Formula & Case & Method & Remark & Interatomic Si-N distance in the activated complex (bond made by the reaction) [Å] & Interatomic N-H distance in the activated complex (bond made by the reaction) [Å] & N-H separation at the saddle point (bond broken in the reaction) [Å] & Si-N separation at the saddle point (bond broken in the reaction) [Å] & Lower bound on the magnitude of the transition-state imaginary frequency [cm^-1] \\
\hline
β-Si3N4(0001) surface with 6.0 NH2 and 6.0 NH groups per nm² & etch step (*N)SiF3 + NH3(g) → *NH + SiF3(NH2)(g) (NH3 breaking the last Si-N back bond; once the site has reacted with 2 HF), 1.50 nm² surface cell & r2SCAN+rVV10 & the saddle covers only a later part of the step & 1.92 & 1.95 & 1.04 & 2.74 & 51 \\